Simulation summary

Crystal; Theory; Sn–Cl interatomic distance for the bond that reacts in the first reactant [Å]; MBO of the reacting Sn–Cl bond in reactant 1; Hirshfeld charge of Sn in the first reactant [e]; Reacting Al-C bond distance in reactant 2 [Å]; Mayer bond order in reactant 2 of the Al–C bond involved in the reaction; q(Al) (Hirshfeld, second reactant) [e]
gas-phase ligand exchange between Sn(CH3)Cl3 and Al(CH3)3 to form Sn(CH3)2Cl2 and Al(CH3)2Cl; ωB97X-D3(BJ); 2.30; 1.00; 0.56; 1.96; 1.05; 0.59